* Tl₅SrTiVS₈ (0 0 1) surface (P2₁2₁2, #18): r²SCAN+rVV10 ionization energy 6.23 eV
* GdYAl₂O₆ (gadolinium yttrium aluminum oxide) (Pmn2₁, #31), (0 1 0) slab: r2SCAN ionization energy 6.39 eV